{"compound": "Ir₈Cu₂Al₅Ga", "space_group": "Amm2, orthorhombic", "method": "HISS", "remark": "doubtful: it includes the strain energy of another functional's geometry", "mixing enthalpy with respect to I4/mmm Ir₄CuGa₃ and I4/mmm Ir₄CuAl₃ [meV/atom]": 3.168}